Calculated properties

[r2SCAN] LaPr3Al4O12 (No. 155): κph,a (300 K, r2SCAN BTE) = 7.18 W/m·K, r2SCAN lattice thermal conductivity κL in the b direction at 300 K from the phonon Boltzmann equation = 7.18 W/m·K, κL along c at 300 K (r2SCAN-BTE) = 9.89 W/m·K, mean free path above which phonons carry half of the heat at 300 K (Boltzmann transport, r²SCAN) = 4.5 nm, direction-averaged phonon thermal conductivity of the isotopically pure crystal at 300 K from the Boltzmann transport equation with r2SCAN = 8.09 W/m·K, four-phonon contribution to the total scattering rate of heat-carrying phonons at 300 K (BTE, r2SCAN) = 7.8 %
[r2SCAN] AgMgGaTe3 (No. 8): κph,a (300 K, r2SCAN BTE) = 1.95 W/m·K, r2SCAN lattice thermal conductivity κL in the b direction at 300 K from the phonon Boltzmann equation = 2.69 W/m·K, κL along c at 300 K (r2SCAN-BTE) = 1.98 W/m·K, mean free path above which phonons carry half of the heat at 300 K (Boltzmann transport, r²SCAN) = 82.6 nm, direction-averaged phonon thermal conductivity of the isotopically pure crystal at 300 K from the Boltzmann transport equation with r2SCAN = 2.22 W/m·K, four-phonon contribution to the total scattering rate of heat-carrying phonons at 300 K (BTE, r2SCAN) = 24.6 %